- Im-3m Nb(110)/P-62m CaAgAs(10-10) junction: r²SCAN+rVV10 shortest distance across 2.64 Å, interface dipole 1.14 eV
- P63/mmc Mg(0001)/Fd-3m Ge(111) junction: r²SCAN+rVV10 shortest distance across 2.69 Å, interface dipole -0.829 eV